Calculated properties

compound	symmetry	system	method	remark	result
AlNi	Pm-3m, no. 221	O bound to the Al vacancy, O next to 4 Al and 1 Ni, one Ni atom moved from its own site to a site of Al	r2SCAN	not checked against measurements; the lone vacancy reconstructs, with one Ni atom moved from its own site to a site of Al	ZPE-uncorrected E$_{bind}$(O_i–vacancy) with attraction taken as positive 1.55 eV; ZPE-corrected binding energy of interstitial oxygen to the vacancy (positive for attraction) 1.57 eV
HfN	Fm-3m, no. 225	O bound to the Hf vacancy, O next to 3 Hf and 4 N	RPBE on rescaled r²SCAN geometries	not checked against measurements; a site further from the vacancy may bind it more	ZPE-uncorrected E$_{bind}$(O_i–vacancy) with attraction taken as positive 0.11 eV; E$_{b}$(O–vacancy) for interstitial O (positive = bound, incl. r²SCAN ZPE) 0.13 eV
NTi	Fm-3m, no. 225	O bound to the N vacancy, O next to 6 Ti	PBEsol on rescaled r²SCAN geometries	not checked against measurements	ZPE-uncorrected E$_{bind}$(O_i–vacancy) with attraction taken as positive 6.57 eV; E$_{b}$(O–vacancy) for interstitial O (positive = bound, incl. r²SCAN ZPE) 6.63 eV
AlMo$_{3}$	Pm-3n, no. 223	O bound to the Mo vacancy, O next to 1 Al and 3 Mo	r²SCAN+rVV10 on rescaled r²SCAN geometries	not checked against measurements	ZPE-uncorrected E$_{bind}$(O_i–vacancy) with attraction taken as positive 2.25 eV; E$_{b}$(O–vacancy) for interstitial O (positive = bound, incl. r²SCAN ZPE) 2.29 eV
AlSc	Pm-3m, no. 221	O bound to the Al vacancy, O next to 1 Al and 4 Sc	r2SCAN	not checked against measurements	ZPE-uncorrected E$_{bind}$(O_i–vacancy) with attraction taken as positive 0.63 eV; ZPE-corrected binding energy of interstitial oxygen to the vacancy (positive for attraction) 0.62 eV
AlRh	Pm-3m, no. 221	O bound to the Rh vacancy, O next to 4 Al and 1 Rh	r²SCAN+rVV10 on rescaled r²SCAN geometries	not checked against measurements	ZPE-uncorrected E$_{bind}$(O_i–vacancy) with attraction taken as positive 2.47 eV; E$_{b}$(O–vacancy) for interstitial O (positive = bound, incl. r²SCAN ZPE) 2.49 eV
Ti2AlC	P63/mmc	O trapped at a vacancy of Ti, O next to 3 Ti, one Al atom moved from its own site to a site of Ti	PBEsol on rescaled r²SCAN geometries	not checked against measurements; the lone vacancy reconstructs, with one Al atom moved from its own site to a site of Ti	ZPE-uncorrected E$_{bind}$(O_i–vacancy) with attraction taken as positive 0.61 eV; E$_{b}$(O–vacancy) for interstitial O (positive = bound, incl. r²SCAN ZPE) 0.61 eV
NTi$_{2}$	P4$_{2}$/mnm, no. 136	O bound to the N vacancy, O next to 6 Ti	r²SCAN+rVV10 on rescaled r²SCAN geometries	not checked against measurements	ZPE-uncorrected E$_{bind}$(O_i–vacancy) with attraction taken as positive 1.70 eV; E$_{b}$(O–vacancy) for interstitial O (positive = bound, incl. r²SCAN ZPE) 1.69 eV
Al	Fm-3m, no. 225	vacancy-trapped oxygen, O next to 3 Al	r²SCAN+rVV10 on rescaled r²SCAN geometries	not checked against measurements	ZPE-uncorrected E$_{bind}$(O_i–vacancy) with attraction taken as positive 0.13 eV; E$_{b}$(O–vacancy) for interstitial O (positive = bound, incl. r²SCAN ZPE) 0.12 eV
Mo	Im-3m, no. 229	vacancy-trapped oxygen, O next to 5 Mo	r²SCAN+rVV10 on rescaled r²SCAN geometries	not checked against measurements	ZPE-uncorrected E$_{bind}$(O_i–vacancy) with attraction taken as positive 2.80 eV; E$_{b}$(O–vacancy) for interstitial O (positive = bound, incl. r²SCAN ZPE) 2.79 eV
Si$_{3}$Ti$_{5}$	P6$_{3}$/mcm, no. 193	O bound to the Si vacancy, O next to 3 Ti	r2SCAN	not checked against measurements; a site further from the vacancy may bind it more	ZPE-uncorrected E$_{bind}$(O_i–vacancy) with attraction taken as positive -0.75 eV; ZPE-corrected binding energy of interstitial oxygen to the vacancy (positive for attraction) -0.74 eV
Al$_{2}$Cu	I4/mcm, no. 140	O bound to the Cu vacancy, O next to 4 Al	PBEsol on rescaled r²SCAN geometries	not checked against measurements	ZPE-uncorrected E$_{bind}$(O_i–vacancy) with attraction taken as positive 0.11 eV; E$_{b}$(O–vacancy) for interstitial O (positive = bound, incl. r²SCAN ZPE) 0.11 eV
Al$_{3}$Sc	Pm-3m, no. 221	O bound to the Al vacancy, O next to 3 Al and 2 Sc	PBEsol on rescaled r²SCAN geometries	not checked against measurements	ZPE-uncorrected E$_{bind}$(O_i–vacancy) with attraction taken as positive 0.47 eV; E$_{b}$(O–vacancy) for interstitial O (positive = bound, incl. r²SCAN ZPE) 0.49 eV
AlNi$_{3}$	Pm-3m, no. 221	O bound to the Ni vacancy, O next to 4 Ni	r²SCAN+rVV10 on rescaled r²SCAN geometries	not checked against measurements; run without spin, though r2SCAN would give the crystal moments	ZPE-uncorrected E$_{bind}$(O_i–vacancy) with attraction taken as positive 1.30 eV; E$_{b}$(O–vacancy) for interstitial O (positive = bound, incl. r²SCAN ZPE) 1.31 eV
Al$_{2}$Au	Fm-3m, no. 225	O bound to the Au vacancy, O next to 3 Al	r2SCAN	not checked against measurements	ZPE-uncorrected E$_{bind}$(O_i–vacancy) with attraction taken as positive 2.02 eV; ZPE-corrected binding energy of interstitial oxygen to the vacancy (positive for attraction) 2.02 eV
CTa	Fm-3m, no. 225	O bound to the Ta vacancy, O next to 5 Ta, host C displaced off the lattice sites	r²SCAN+rVV10 on rescaled r²SCAN geometries	not checked against measurements	ZPE-uncorrected E$_{bind}$(O_i–vacancy) with attraction taken as positive 2.91 eV; E$_{b}$(O–vacancy) for interstitial O (positive = bound, incl. r²SCAN ZPE) 2.97 eV
CoAl	Pm-3m	O trapped at a vacancy of Al, O next to 1 Co and 4 Al, one Co atom moved from its own site to a site of Al	r2SCAN	not checked against measurements; run without spin, though r2SCAN would give the crystal moments; run without spin, though it lies lower with spin	ZPE-uncorrected E$_{bind}$(O_i–vacancy) with attraction taken as positive 1.91 eV; ZPE-corrected binding energy of interstitial oxygen to the vacancy (positive for attraction) 1.90 eV
TiAl3	I4/mmm	O trapped at a vacancy of Ti, O next to 3 Al and 1 Ti	RPBE on rescaled r²SCAN geometries	not checked against measurements	ZPE-uncorrected E$_{bind}$(O_i–vacancy) with attraction taken as positive 0.99 eV; E$_{b}$(O–vacancy) for interstitial O (positive = bound, incl. r²SCAN ZPE) 0.98 eV
CoSi	P2$_{1}$3, no. 198	O bound to the Co vacancy, O next to 2 Si and 1 Co	PBEsol on rescaled r²SCAN geometries	not checked against measurements	ZPE-uncorrected E$_{bind}$(O_i–vacancy) with attraction taken as positive 1.75 eV; E$_{b}$(O–vacancy) for interstitial O (positive = bound, incl. r²SCAN ZPE) 1.77 eV
IrAl	Pm-3m	O trapped at a vacancy of Al, O next to 4 Al and 1 Ir, one Ir atom moved from its own site to a site of Al	r2SCAN	not checked against measurements; the real crystal is probably full of vacancies, unlike this ideal one	ZPE-uncorrected E$_{bind}$(O_i–vacancy) with attraction taken as positive 0.53 eV; ZPE-corrected binding energy of interstitial oxygen to the vacancy (positive for attraction) 0.56 eV
IrSi	Pnma, no. 62	O bound to the Si vacancy, O next to 2 Si and 1 Ir	PBEsol on rescaled r²SCAN geometries	not checked against measurements	ZPE-uncorrected E$_{bind}$(O_i–vacancy) with attraction taken as positive 1.20 eV; E$_{b}$(O–vacancy) for interstitial O (positive = bound, incl. r²SCAN ZPE) 1.24 eV
TiSi2	Cmcm	O trapped at a vacancy of Ti, O next to 3 Si	PBEsol on rescaled r²SCAN geometries	not checked against measurements	ZPE-uncorrected E$_{bind}$(O_i–vacancy) with attraction taken as positive 1.04 eV; E$_{b}$(O–vacancy) for interstitial O (positive = bound, incl. r²SCAN ZPE) 1.05 eV
Ni2Si	Pnma	O trapped at a vacancy of Ni, the lowest of the inequivalent Ni sites, O next to 2 Si and 2 Ni	r2SCAN	not checked against measurements; includes the vacancy's move to another kind of site	ZPE-uncorrected E$_{bind}$(O_i–vacancy) with attraction taken as positive 1.12 eV; ZPE-corrected binding energy of interstitial oxygen to the vacancy (positive for attraction) 1.12 eV
TiAlN2	I41/amd	O trapped at a vacancy of N, O next to 3 Al and 3 Ti	r2SCAN	not checked against measurements	ZPE-uncorrected E$_{bind}$(O_i–vacancy) with attraction taken as positive 6.41 eV; ZPE-corrected binding energy of interstitial oxygen to the vacancy (positive for attraction) 6.42 eV